TlAc₂CaN (space group #123) by r2SCAN+rVV10 => volume-specific absorption cross-section σ_abs/V of a small sphere in H₂O (400–700 nm) 17 μm²/μm³, volume-specific absorption cross-section σ_abs/V of a small sphere in H₂O (700–1350 nm) 5.7 μm²/μm³
Ba₆P₃O (space group #36) by r2SCAN+rVV10 => shear modulus 10.4 GPa, modulus of elasticity 27.9 GPa, ν 0.34, theoretical density 4.29 g cm⁻³, modulus of hydrostatic compression 29.6 GPa, AU 1.3
GaZn₂Te₄ (space group #121) by r2SCAN+rVV10 => interband ε2 at 0.5 eV 12, interband ε2 at 0.75 eV 10, interband ε2 at 1 eV 5.0, interband ε2 at 1.25 eV 3.0, interband ε2 at 1.5 eV 1.6, interband ε2 at 2 eV 0.83
Re₃Pr₂B₆ (space group #15) by DFT-r2SCAN => maximum ρλ over the transport axes 38.9 ×10⁻¹⁶ Ω m²
ordered Ba₁.₅Ca₀.₅Ge (space group #72) by DFT-r2SCAN => Pugh ratio (K/G) 1.69, vl 2.99 km/s, transverse elastic wave velocity vt 1.72 km/s, Debye sound velocity vD 1.91 km/s, Debye temperature 169 K, minimum lattice contribution to the thermal conductivity 0.32 W m⁻¹ K⁻¹
ZnPt₆La₂B (space group #166) by DFT-r2SCAN => unscreened Drude ħω_p 3.10 eV, smallest principal Drude plasma energy ħω_p 2.44 eV, lowest plasmon excitation energy 12.46 eV, opaque-surface solar absorptance α_sol 46 %, luminous transmittance of a 10 nm thick film 20 %, spectral extent of optical hyperbolicity 0.00 eV
RhMg₃Ba (space group #221) by DFT-r2SCAN => mean atomic volume 27.0 Å^3/atom
Co₄TeO₈ (space group #2) by DFT-HSE06 => calculated Eg (direct) 2.37 eV, calculated band-gap energy (incl. SOC) 2.25 eV